Compound	Theory	Remark	N interstitial migration barrier along [001] [eV]	N interstitial migration barrier along [3-50] [eV]
N diffusion along the Σ17 (530)[001] symmetric tilt grain boundary in bcc Mo	PBEsol	the same calculation in r2SCAN missed its lab check	1.31	1.31